DFT results

Compound  Space group  System  Theory  Result
InAlO3  R32  -0.5% biaxial strain in the (0001) plane  MACE-MPA-0 (machine-learned potential)  ΔE vs. the undeformed cell 0.679 meV per atom; mean in-plane normal stress in the tension-positive convention -2.022 GPa
zinc-blende CdS  F-43m  -1% uniaxial strain along [001]  PBE+D3  ΔE vs. the undeformed cell 0.197 meV per atom; σ (uniaxial, tension positive) -0.243 GPa